Within r2SCAN on HSE06 geometries, B_i in zinc-blende Si0.5Ge0.5 (an ordered alloy, charge 0, spin 1/2, about Cs symmetry, nucleus: B with 2 Si at 1.95 to 1.96 Å and 1 Ge at 1.98 Å, part of the defect, 1.98 Å from the atom with the most spin) (remark: this charge is never the stable one; rough, as it's sensitive to the k-mesh; in a test radical the isotropic part was over 25% off the all-electron value) is found to have an isotropic component of the boron-11 hyperfine interaction of 5.12 MHz and a ¹¹B anisotropic hyperfine constant b (A∥ = a + 2b) of 1.66 MHz.
Within PBEsol on HSE06 geometries, Va_B in hexagonal boron nitride (at the measured lattice, charge -2, spin 1/2, about Cs symmetry, nucleus: B with 3 N at 1.43 to 1.45 Å, 3.78 Å from the atom with the most spin, mean of 2 alike) is found to have an isotropic component of the boron-11 hyperfine interaction of 2.60 MHz, a ¹¹B anisotropic hyperfine constant b (A∥ = a + 2b) of 0.57 MHz, a C_Q(¹¹B) of 3.42 MHz and a net unpaired spin inside the atomic Voronoi polyhedron of 0.002 electrons.